Computed values

When a W_{Co} center in B2 cobalt monosilicide (1/16 substitution) is calculated with PBEsol+DMFT, the largest local d moment surviving at long times in the paramagnet is 0.400 μB and the largest unscreened (instantaneous) d-shell local moment is 1.339 μB.
We ran PBEsol+DMFT on a Sc_{Cr} center in AlB2-type chromium diboride (1/8 substitution) and found that its largest local d moment surviving at long times in the paramagnet is 1.137 μB and its largest unscreened (instantaneous) d-shell local moment is 2.173 μB.
When rhombohedral LaNiO₃(11-20) surface (10.8 Å thin film) is calculated with PBEsol+DMFT, the largest local d moment surviving at long times in the paramagnet is 0.718 μB, the largest unscreened (instantaneous) d-shell local moment is 1.349 μB and the quasiparticle mass enhancement 1/Z is 3.841.
When MoPd₆In [P4/mmm, tetragonal] is calculated with PBEsol+DMFT, the largest local d moment surviving at long times in the paramagnet is 0.865 μB and the largest unscreened (instantaneous) d-shell local moment is 2.022 μB.
We ran PBEsol+DMFT on a Fe_{Ta} center (site 2 of 2) in triclinic bismuth tantalate (25% Fe-doped) and found that its largest local d moment surviving at long times in the paramagnet is 4.706 μB and its largest unscreened (instantaneous) d-shell local moment is 4.734 μB.
We ran PBEsol+DMFT on SrMnRhGe₂(100) surface [I-4m2, tetragonal] (4.1 Å thin film) and found that its largest local d moment surviving at long times in the paramagnet is 3.673 μB and its largest unscreened (instantaneous) d-shell local moment is 3.786 μB.
When Ba₂NiP(11-20) surface [R3m, rhombohedral] (4.1 Å thin film) is calculated with PBEsol+DMFT, the largest local d moment surviving at long times in the paramagnet is 0.048 μB, the largest unscreened (instantaneous) d-shell local moment is 0.867 μB and the quasiparticle mass enhancement 1/Z is 1.031.
We ran PBEsol+DMFT on an Oᵢ× center in ruthenium(III) iodide (RuI₃) [P6₃/mcm, hexagonal] (24-atom supercell) (remark: doubtful: the cells may differ in a second way, such as a distortion that only some of them made, so their differences needn't come from the stated change) and found that its largest local d moment surviving at long times in the paramagnet is 0.219 μB.
We ran PBEsol+DMFT on Hf substituting for Zr in ZrTiF6 [R-3m] (1 in 4) and found that its largest local d moment surviving at long times in the paramagnet is 1.955 μB and its largest unscreened (instantaneous) d-shell local moment is 2.003 μB.
We ran PBEsol+DMFT on BaMn₂Bi₂(101) surface [I4/mmm, tetragonal] (4.3 Å thin film) (remark: not the ground state) and found that its largest local d moment surviving at long times in the paramagnet is 3.814 μB and its largest unscreened (instantaneous) d-shell local moment is 3.903 μB.
We ran PBEsol+DMFT on the (111) surface of NbMo [Fd-3m] (11.1 Å film) and found that its largest local d moment surviving at long times in the paramagnet is 0.179 μB, its largest unscreened (instantaneous) d-shell local moment is 1.815 μB and its quasiparticle mass enhancement 1/Z is 1.118.
We ran PBEsol+DMFT on hexagonal perovskite barium nickelate and found that its largest local d moment surviving at long times in the paramagnet is 0.000 μB and its largest unscreened (instantaneous) d-shell local moment is 1.181 μB.
We ran PBEsol+DMFT on Al substituting for Mo in D019 MoCo3 [P63/mmc] (25% Al) and found that its largest local d moment surviving at long times in the paramagnet is 0.300 μB and its largest unscreened (instantaneous) d-shell local moment is 1.772 μB.
We ran PBEsol+DMFT on a (110)-oriented film of FePd₂Zn (thickness ~8 Å, In replacing the outermost Zn atoms) and found that its largest local d moment surviving at long times in the paramagnet is 2.868 μB and its largest unscreened (instantaneous) d-shell local moment is 2.958 μB.
When a free-standing 2D crystal of NbMo₂Se₆ is calculated with PBEsol+DMFT, the largest local d moment surviving at long times in the paramagnet is 0.306 μB and the largest unscreened (instantaneous) d-shell local moment is 1.781 μB.
We ran PBEsol+DMFT on a Hg_{Ga} center in Cr₆GaAs [Pm-3, cubic] (1/4 substitution) and found that its largest local d moment surviving at long times in the paramagnet is 0.227 μB and its largest unscreened (instantaneous) d-shell local moment is 2.010 μB.
We ran PBEsol+DMFT on the (110) surface of Zr2RuZn [P4/mmm] (4.6 Å film) and found that its largest local d moment surviving at long times in the paramagnet is 0.050 μB, its largest unscreened (instantaneous) d-shell local moment is 1.512 μB and its quasiparticle mass enhancement 1/Z is 1.022.
When TaV₂Fe₃ [P4/mmm, tetragonal] is calculated with PBEsol+DMFT, the largest local d moment surviving at long times in the paramagnet is 0.374 μB and the largest unscreened (instantaneous) d-shell local moment is 1.824 μB.
We ran PBEsol+DMFT on LiFePb2O6 [R3] and found that its largest local d moment surviving at long times in the paramagnet is 1.339 μB and its largest unscreened (instantaneous) d-shell local moment is 1.912 μB.
When a Cr_{Ca} center (10-fold site) in Ca₃SiO [Imma, orthorhombic] (16.7% Cr-doped) is calculated with PBEsol+DMFT, the largest local d moment surviving at long times in the paramagnet is 4.349 μB and the largest unscreened (instantaneous) d-shell local moment is 4.434 μB.
We ran PBEsol+DMFT on a (010) film of MnIr5 (about 11 Å thick, with Co for the outermost Ir) and found that its largest local d moment surviving at long times in the paramagnet is 2.252 μB and its largest unscreened (instantaneous) d-shell local moment is 2.883 μB.
When Na₂NiSe₂ [Cmc2₁, orthorhombic] is calculated with PBEsol+DMFT, the largest local d moment surviving at long times in the paramagnet is 0.022 μB and the largest unscreened (instantaneous) d-shell local moment is 0.927 μB.
We ran PBEsol+DMFT on TiVO₄ [P2₁2₁2₁, orthorhombic] and found that its largest local d moment surviving at long times in the paramagnet is 0.963 μB and its largest unscreened (instantaneous) d-shell local moment is 1.558 μB.
When a Hg_{Na} center in juangodoyite Na₂CuC₂O₆ (1/8 substitution) is calculated with PBEsol+DMFT, the largest local d moment surviving at long times in the paramagnet is 0.877 μB and the largest unscreened (instantaneous) d-shell local moment is 0.953 μB.
We ran PBEsol+DMFT on V₄GeSiN₂ [P-6m2, hexagonal] and found that its largest local d moment surviving at long times in the paramagnet is 0.312 μB and its largest unscreened (instantaneous) d-shell local moment is 1.843 μB.
When a Re_{Mn} center in MnPdCu₄ [F-43m, cubic] (1/4 substitution) is calculated with PBEsol+DMFT, the largest local d moment surviving at long times in the paramagnet is 3.872 μB and the largest unscreened (instantaneous) d-shell local moment is 3.958 μB.
When cesium nickel bromide (CsNiBr₃) [P6₃/mmc, hexagonal] is calculated with PBEsol+DMFT, the largest local d moment surviving at long times in the paramagnet is 1.877 μB and the largest unscreened (instantaneous) d-shell local moment is 1.910 μB.
When a sheet of VSe2 [P-6m2] (2 layers) is calculated with PBEsol+DMFT, the largest local d moment surviving at long times in the paramagnet is 0.599 μB, the largest unscreened (instantaneous) d-shell local moment is 1.863 μB and the quasiparticle mass enhancement 1/Z is 1.640.
When CuBiO₃(100) surface [Pnma, orthorhombic] (6.6 Å thin film) is calculated with PBEsol+DMFT, the largest local d moment surviving at long times in the paramagnet is 0.144 μB, the largest unscreened (instantaneous) d-shell local moment is 0.785 μB and the quasiparticle mass enhancement 1/Z is 1.135.
When Sr₂MnNi₃Ge₄ [C222, orthorhombic] is calculated with PBEsol+DMFT, the largest local d moment surviving at long times in the paramagnet is 2.982 μB and the largest unscreened (instantaneous) d-shell local moment is 3.282 μB.
We ran PBEsol+DMFT on Fe₅Si [Cmmm, orthorhombic] and found that its largest local d moment surviving at long times in the paramagnet is 1.965 μB and its largest unscreened (instantaneous) d-shell local moment is 2.396 μB.
We ran PBEsol+DMFT on Ni substituting for Co (6-fold site) in LaCo4B [P6/mmm] (12.5% Ni) and found that its largest local d moment surviving at long times in the paramagnet is 1.157 μB and its largest unscreened (instantaneous) d-shell local moment is 1.710 μB.